Computed values

Calculations on an Os dopant on a Mg site in glassy Al₂MgO₄ with HSE06 hybrid DFT (remark: this method missed its lab check; a learned potential made the glass; often inside a band) yield a σ[ε_vert(+2→+3) − E_VBM] over sites of 0.43 eV and a σ[ε_vert(0→-1) − E_VBM] over sites of 0.28 eV.

With HSE06 hybrid DFT, we obtain for a Se dopant on a Si site in glassy SiO₂ (remark: this method missed its lab check; a learned potential made the glass; HSE06 spreads holes too much in silica) a σ[ε_vert(+2→+1) − E_VBM] over sites of 0.53 eV, a σ[ε_vert(+1→0) − E_VBM] over sites of 0.20 eV, a σ[ε_vert(0→+1) − E_VBM] over sites of 0.28 eV and a σ[ε_vert(-1→0) − E_VBM] over sites of 0.63 eV.

Calculations on Zr on Hf's site in amorphous HfSiO4 with HSE06 hybrid DFT (remark: this method missed its lab check; a learned potential made the glass) yield a σ[ε_vert(+1→0) − E_VBM] over sites of 0.52 eV and a σ[ε_vert(-1→0) − E_VBM] over sites of 0.29 eV.

With HSE06 hybrid DFT, we obtain for a S dopant on an Al site in glassy Al₂HfO₅ (remark: this method missed its lab check; a learned potential made the glass; often inside a band) a σ[ε_vert(+2→+3) − E_VBM] over sites of 0.13 eV.

With HSE06 hybrid DFT, we obtain for a C dopant on an O site in glassy HfO₂ (remark: this method missed its lab check; a learned potential made the glass) a σ[ε_vert(+1→+2) − E_VBM] over sites of 0.41 eV, a σ[ε_vert(+1→0) − E_VBM] over sites of 0.38 eV, a σ[ε_vert(0→+1) − E_VBM] over sites of 0.44 eV, a σ[ε_vert(-1→0) − E_VBM] over sites of 0.13 eV, a σ[ε_vert(-1→-2) − E_VBM] over sites of 0.30 eV and a σ[ε_vert(-2→-1) − E_VBM] over sites of 0.38 eV.

Calculations on an Al-site vacancy in glassy AlN with HSE06 hybrid DFT (remark: this method missed its lab check in oxides; a learned potential made the glass; only 2 of 6 sites gave a value) yield a σ[ε_vert(-1→-2) − E_VBM] over sites of 0.19 eV.

Calculations on Ag in an interstitial position in glassy La₂O₃ with HSE06 hybrid DFT (remark: this method missed its lab check; a learned potential made the glass) yield a σ[ε_vert(+3→+2) − E_VBM] over sites of 0.25 eV, a σ[ε_vert(+2→+1) − E_VBM] over sites of 0.56 eV, a σ[ε_vert(0→+1) − E_VBM] over sites of 0.20 eV, a σ[ε_vert(0→-1) − E_VBM] over sites of 0.17 eV and a σ[ε_vert(-1→0) − E_VBM] over sites of 0.15 eV.

With HSE06 hybrid DFT, we obtain for a F dopant on an O site in glassy La₂Hf₂O₇ (remark: this method missed its lab check; a learned potential made the glass; only 2 of 6 sites gave a value) a σ[ε_vert(0→+1) − E_VBM] over sites of 0.25 eV.

Calculations on a Te dopant on a Si site in glassy Si₂N₂O with HSE06 hybrid DFT (remark: this method missed its lab check in oxides; a learned potential made the glass; often inside a band) yield a σ[ε_vert(0→-1) − E_VBM] over sites of 0.90 eV.

With HSE06 hybrid DFT, we obtain for a Zr dopant on a Ta site in glassy Ta₂O₅ (remark: this method missed its lab check; a learned potential made the glass) a σ[ε_vert(0→-1) − E_VBM] over sites of 0.40 eV.

With HSE06 hybrid DFT, we obtain for interstitial O in glassy La₂Si₂O₇ (remark: this method missed its lab check; a learned potential made the glass; only 3 of 6 sites gave a value) a σ[ε_vert(-2→-1) − E_VBM] over sites of 0.19 eV.

Calculations on In on Ti's site in amorphous SrTiO3 with HSE06 hybrid DFT (remark: this method missed its lab check; a learned potential made the glass) yield a σ[ε_vert(0→-1) − E_VBM] over sites of 0.47 eV and a σ[ε_vert(-3→-2) − E_VBM] over sites of 0.14 eV.